First-principles data

1. MgPb2 (#62): HISS electronic density of states near the Fermi level (within about 0.4 eV) 0.411 states/eV per atom